When YbYCl6 (space group C2) is calculated with r2SCAN+rVV10 shifted to the HSE06 gap, the refractive index n (λ → ∞) is 1.69, the high-frequency dielectric constant ε_∞ is 2.84, the refractive index n (λ = 589 nm) is 1.71, the birefringence in the long-wavelength limit is 0.028, the Δn(589 nm) is 0.031 and the Abbe value is 30.

We ran DFT (r2SCAN) on Zr4Fe2N (space group Fd-3m) and found that its mean Zr Bader volume is 15.7 Å3, its mean Fe Bader volume is 20.0 Å3 and its mean N Bader volume is 12.3 Å3.